First-principles data

1. substitutional Ga at a top-layer Si site of Ni/Si-terminated NiSi(111), axes b < a < c: BEEF-vdW on rescaled rev-vdW-DF2 geometries (remark: the same calculation in rev-vdW-DF2 missed its lab check on pure metals) substitution energy (Ga taken from gaseous GaH3 minus 3/2 H2, Si returned to solid Si) -1.55 eV, segregation energy (from the like site 4.9 Å deep, negative if this site is favored) -0.43 eV
2. Ni substituting for one Cu atom at a depth of 3.5 Å in Al-terminated θ-CuAl₂(001): BEEF-vdW on rescaled rev-vdW-DF2 geometries (remark: the same calculation in rev-vdW-DF2 missed its lab check on pure metals) substitution energy (Ni taken from ferromagnetic solid Ni, Cu returned to solid Cu) -1.04 eV
3. C in place of one Sc atom 0.2 Å below the Al/Sc-terminated Al3Sc(111) surface, C relaxes off the site: r2SCAN+rVV10 on rescaled rev-vdW-DF2 geometries (remark: the same calculation in rev-vdW-DF2 missed its lab check on pure metals; metastable, as a structure with a displaced host atom lies lower) substitution energy (C taken from gaseous CH4 minus 2 H2, Sc returned to solid Sc) 4.44 eV, segregation energy (from the like site 4.9 Å deep, negative if this site is favored) -0.49 eV
4. one Ga atom filling a single Ni vacancy 0.7 Å beneath the Si-terminated (111) facet of NiSi₂, Ga relaxes off the site: rev-vdW-DF2 (remark: this method missed its lab check on pure metals) substitution energy (Ga taken from gaseous GaH3 minus 3/2 H2, Ni returned to ferromagnetic solid Ni) 0.28 eV, segregation energy (from the like site 3.8 Å deep, negative if this site is favored) -1.47 eV